Formula & Symmetry & Case & Theory & Remark & Result \\
\hline
alpha-quartz SiO2 & P3221 & C on Si's site next to interstitial Li, charge -1, C1 symmetry, local vibrational mode: the highest of 3, mainly a stretch of O-C & RPBE at r²SCAN's lattice & its lab check passed, but had no case like this & harmonic wavenumber 1252 cm-1 \\
elemental silicon & - & Nᵢ–C_Si center, charge 0, C1 symmetry, local vibrational mode: the 2nd highest of 5 & RPBE at r²SCAN's lattice & - & harmonic wavenumber (64-site cell, one k-point) 730 cm-1 \\
4H-SiC & P63mc & Ga on Si's site next to interstitial H, 4H polytype, charge 0, C1 symmetry, local vibrational mode: the 2nd highest of 3, a bend or wag of H across its bond to C & RPBE at r²SCAN's lattice & - & harmonic wavenumber 1322 cm-1 \\
hydroxylated alpha-Al₂O₃ (0001) carrying 15.3 × 10¹⁴ bridging OH/cm² & - & band of the twist of SiH2 bonded to Cl and O (mixed with the bend of OH bonded to two Al; one mode per cell) at the reacting site after the step O-H* + SiH2Cl2 → O-SiH2Cl* + HCl, 1.4 nm² cell & DFT (PBEsol) & such values missed their lab check in r2SCAN+rVV10; the product may have lower forms & harmonic wavenumber 789 cm-1 \\
monoclinic HfO2 & P21/c & C on O's site next to Mg on Hf's site, charge +2, at a 3-fold site of O, C1 symmetry, local vibrational mode: the 3rd highest of 3 & DFT (r2SCAN) & its lab check passed, but had no case like this; may lie within the host's longitudinal optical band & harmonic wavenumber 837 cm-1; harmonic wavenumber (¹³C in place of ¹²C at the defect's C) 830 cm-1 \\
β-Si₃N₄(0001) with 6.0 NH₂/nm² and 6.0 NH/nm² & - & band of the rock of NH2 bonded to Si (one mode per cell) at the reacting site after the step N-H* + SiMe2(NMe2)2 → N-SiMe(NMe2)2* + CH4, 1.5 nm² cell & rev-vdW-DF2 & such values missed their lab check in r2SCAN+rVV10; the product may have lower forms & harmonic wavenumber 914 cm-1 \\